Calculated properties

Within LDA on r²SCAN+rVV10 geometries, an unsupported 6-cation-layer (001) slab cleaved from ferroelectric o-ZrO2 (Pca21) (polar axis c, 1×2 cell, with 2 × (OH⁻ added on the positive face and H⁺ added on the negative face), doped with 1 Sr for Zr and 1 O vacancy per 53 Å² cell, dopants in the outermost cation layer at the polarization's positive face) (remark: not checked against measurements; sensitive to the arrangement of H) is found to have a Δ[E_vac(+P face) − E_vac(−P face)] on doping of 0.53 eV.
Within HSE06 on r²SCAN geometries, Al-site Zn at the (111) ISF in cubic AlAs (space group F-43m, #216) (charge -1) (remark: not checked against measurements) is found to have a dopant segregation energy at the site closest to the fault plane, taken from the side of the polar fault with the lower dopant energy, negative values meaning segregation is favored of 0.027 eV and a dopant segregation energy at the most favorable site near the fault, taken from the side of the polar fault with the lower dopant energy, negative values meaning segregation is favored of -0.002 eV.
Within harmonic transition-state theory on r²SCAN+rVV10//rev-vdW-DF2, the reaction Ru(EtCp)(dmpd)* → Ru(cyclo[C(CHCH3)CHCHCHCH])(dmpd)* + H* on Ru(10-11) (dmpd: 2,4-dimethylpentadienyl) (remark: the same calculation in rev-vdW-DF2 missed its lab check on barriers) is found to have a log10 of the forward rate coefficient in s⁻¹ at 200 °C of 10.3, a log10 of the forward rate coefficient in s⁻¹ at 300 °C of 10.8, a log10 of the forward rate coefficient in s⁻¹ at 400 °C of 11.1 and a log10 of the reactive sticking probability at 300 °C of 0.0.
Within optB88-vdW//r²SCAN+rVV10, the reaction N-H* + MoO2Cl2 → N-MoO2Cl* + HCl at a full inhibitor layer of dichlorodimethylsilane (bound by SiMe2Cl2 + H* → SiC2H6Cl* + HCl; 2.6 per nm²) on amorphous Si3N4 with 4.3 NH2 and 4.3 NH per nm² (1.16 nm² cell) (remark: not checked against measurements; its edge-sharing tetrahedra may be unusually reactive; one patch of a glass that a learned potential made; the slab has a lower form) is found to have an energy of the transition state with respect to the separated reactants of 0.48 eV, an activation barrier from the adsorbed state of 1.25 eV, a ΔE_rxn (separated reactants → adsorbed products) of 0.04 eV and an overall reaction energy, separated reactants to separated products of 0.30 eV.
the gas-phase dissociative electron attachment e⁻ + VO(OiPr)2 → V(OiPr)2⁻ + O was studied in r²SCAN-D4//ωB97X-D3(BJ) (remark: not checked against measurements), where its thermodynamic threshold energy at 0 K equals 6.32 eV.
Within B2GP-PLYP-D3(BJ)//ωB97X-D3(BJ), dissociative electron capture by Pd(PF3) to form Pd + PF3⁻ in the gas phase (remark: not checked against measurements) is found to have a thermodynamic threshold energy at 0 K of 2.45 eV.
Within r2SCAN meta-GGA, the self-adatom on the (311) surface of face-centered cubic aluminum (ideal cut) (remark: not checked against measurements) is found to have an E_form vs. bulk of 0.20 eV.
Within scalar-relativistic ωB97M-V, the isolated neutral S–Cl diatomic system (lowest electronic state found, classical scattering by the repulsive part of the potential, by centre-of-mass energy) (remark: not checked against measurements) is found to have a momentum-transport cross section for collisions at 100 eV of 3.26 Å², a momentum-transport cross section for collisions at 300 eV of 1.85 Å², a momentum-transport cross section for collisions at 1000 eV of 0.800 Å² and a momentum-transport cross section for collisions at 3000 eV of 0.342 Å².
Within r²SCAN + T-matrix and Boltzmann transport, a gallium-for-indium substitution in zinc blende InAs (neutral, 1e20 defects/cm³) (remark: this method missed its lab check; the host's gap nearly or wholly closes in this functional) is found to have a mean defect scattering rate of 0.5 THz phonons of 0.023 ns⁻¹, a mean defect scattering rate of 1 THz phonons of 0.78 ns⁻¹, a mean defect scattering rate of 1.5 THz phonons of 12 ns⁻¹ and a mean defect scattering rate of 2 THz phonons of 41 ns⁻¹.
Within rev-vdW-DF2, the reaction (CH3)3CNH2* → CH3C(CH2)(CH3)NH2* + H* on N/Ti-terminated TiN(100) is found to have a C-H bond length in the transition state (breaking bond) of 1.58 Å, a ν‡ (magnitude of the imaginary frequency, fixed slab) of 770 cm^-1, a net Bader charge of the adsorbate at the transition state of -0.12 e and a zero-point energy contribution to the forward activation barrier of -0.15 eV.
Within r²SCAN on r²SCAN+rVV10 geometries, a vacuum-separated HfO2 (110) slab containing 6 cation planes and constructed from the tetragonal structure (space group P42/nmc) (indexed on a 3.6 × 3.6 × 5.2 Å cell, with 2 HF taken up on each face per 26 Å² cell) (remark: not checked against measurements) is found to have a parent bulk phase energy with the monoclinic (P21/c) bulk set to zero of 147.5 meV per cation.
Within harmonic transition-state theory on RPBE//rev-vdW-DF2, the reaction CO* → C* + O* on Al-terminated Al3Ti(110) is found to have a log10 of the forward rate coefficient in s⁻¹ at 200 °C of 1.3, a log10 of the forward rate coefficient in s⁻¹ at 300 °C of 3.1, a log10 of the forward rate coefficient in s⁻¹ at 400 °C of 4.4, a log₁₀(k_−1/s⁻¹), reverse step, per site with θ = 1 for each reacting adsorbate, T = 300 °C of -2.7 and a log10 of the reactive sticking probability at 300 °C of -6.0.
Within ωB97M-V/SMD//B3LYP-D4, the second transition state in the aqueous cleavage of the Ge-H bond of GeF3-H by F⁻ (3 further explicit waters, etchant at 1 mol/L, associative path; at this point: Ge-F forms, Ge-H breaks and 3 H transfers) is found to have a Wiberg bond order between the central Ge and the leaving H of 0.33, an intrinsic atomic orbital (IAO) charge on the Ge center of 1.77 e, an IAO partial charge of the leaving hydrogen atom of -0.17 e and a Ge-F WBO (bond being formed) of 0.47.
Within r²SCAN-D4//PBE0-D3(BJ), the gas-phase reaction BCl2(NEt2) → BHCl2 + EtN=CHMe (remark: not checked against measurements) is found to have a Δ‡H at 298 K (one step) of 233.7 kJ mol⁻¹.
Within HSE06 hybrid DFT, a nitrogen-for-oxygen substitution in theta-Al2O3 (space group C2/m, #12) (charge 0, spin 1/2, on the O site with 3 Al at a mean 1.79 Å, about Cs symmetry, nucleus: O with 3 Al at 1.76 to 1.88 Å, 2.61 Å from the atom with the most spin) is found to have a l = 1 component of the spin population in the atom's PAW sphere of 0.045 electrons.
Within detailed balance with unit sticking on optB88-vdW//rev-vdW-DF2, CH3OH adspecies on the Si termination of C54 TiSi2(111) (remark: the same calculation in rev-vdW-DF2 missed its lab check on binding energies) is found to have a common logarithm of the desorption rate coefficient k_des in s⁻¹ at 200 °C of 11.7, a common logarithm of the desorption rate coefficient k_des in s⁻¹ at 300 °C of 12.4 and a common logarithm of the desorption rate coefficient k_des in s⁻¹ at 400 °C of 12.9.
An N atom (bonded to 3 Si at 1.69 to 2.14 Å; 2.7 Å from the defect's centre; 3.4 Å into the amorphous Si3N4 from the interface at the Ga face (0001) of GaN) at an N vacancy (charge -1; 3.7 Å into the amorphous Si3N4 from the interface at the Ga face (0001) of GaN) in a stack of Si3N4/GaN stack with interfaces on the polar GaN faces was studied in r²SCAN ΔSCF on HSE06 geometries (remark: atoms' shifts narrowly missed their lab check; one small model of the interface; includes a wider rearrangement of the stack; atoms move off their sites; not converged with the cell's size), where its N 1s core-level shift relative to the same atom in the defect-free structure equals -1.52 eV.
An O atom (bonded to 3 In and 1 Zn; 3.20 Å from the defect) at interstitial H (charge +1; as a hydroxyl; nearest metals Zn at 2.2 Å, In at 2.5 Å, In at 2.5 Å, Zn at 2.7 Å and In at 2.8 Å) in amorphous oxide of In and Zn in the atomic ratio 5:1 was studied in LAK on r²SCAN geometries (remark: such values missed their lab check; a learned potential made the glass), where its oxygen-17 quadrupolar coupling C_Q equals -1.66 MHz.
Within HSE06 (relaxed in HSE06), an interstitially incorporated N2 molecule in amorphous-phase Ga2O3 (Fermi level at the conduction band minimum, against N2 gas) (remark: a learned potential made the glass; not checked against measurements; without dispersion) is found to have a s.d. of the q = 0 defect formation energy (DFE) among sites next to voids of 0.60 eV.
antipolar orthorhombic Pbca Hf0.5Zr0.5O2 with a calcium cation fraction of 3.12% and a compensating oxygen-vacancy concentration of 1.56% of O sites (clamped to the polar phase's (001) plane at -3% biaxial strain, in its own lowest orientation, one quasi-random Zr16Hf15CaO63 cell) was studied in HSE06 on r²SCAN+rVV10 geometries (remark: not checked against measurements), where its energy relative to the polar orthorhombic Pca2_1 film equals -84.4 meV per formula unit.
Sb adatom on freestanding monolayer 1T-SnSe2 was studied in r²SCAN+rVV10 (remark: depends on the cell's size; not checked against measurements), where its binding energy of the free neutral atom to the sheet (positive if bound) equals 1.79 eV.
Within HSE06 hybrid DFT, a copper-for-titanium substitution in antiferrodistortive SrTiO3 (charge -2, spin 1/2, about C1 symmetry, nucleus: Ti with 6 O at 1.80 to 2.06 Å, 3.86 Å from the atom with the most spin) (remark: hardly checked against measurements for such a metal; some of the distortion may be the host's own) is found to have a ⁴⁷Ti principal hyperfine coupling constant (smallest in magnitude) of -2.62 MHz, a ⁴⁷Ti principal hyperfine coupling constant (intermediate in magnitude) of -2.67 MHz, a principal value of A(⁴⁷Ti) with the largest magnitude of -3.68 MHz and a core contribution to A_iso(⁴⁷Ti) of 0.20 MHz.
free-standing TiO2(100) (α-PbO2-type parent phase, Pbcn, No. 60, thickness of 2 cation layers) (indexed on a 4.5 × 5.5 × 4.9 Å cell, bare) was studied in r²SCAN+rVV10 (remark: not checked against measurements; these methods wrongly put other TiO2 phases below rutile), where its parent-crystal energy referenced to the bulk P42/mnm rutile phase equals -26.6 meV per cation.
Within r²SCAN+rVV10, the reaction [C4H3N]H* + HfCp(NMe2)3 → [C4H3N]Hf(C5H5)(NMe2)2* + HNMe2 (HfCp(NMe2)3 = (cyclopentadienyl)tris(dimethylamido)hafnium) at a full inhibitor layer of pyrrole (bound by pyrrole → C4H4N* + ½ H2; 4.7 per nm²) on W (110), bare (1.48 nm² cell) (remark: an unconfirmed saddle) is found to have a shorter active H-N distance in the transition state of 1.05 Å, a transition-state H-N distance of the reacting pairs, longer of the two of 1.74 Å, a shorter active Hf-N distance in the transition state of 2.34 Å and a transition-state Hf-N distance of the reacting pairs, longer of the two of 3.25 Å.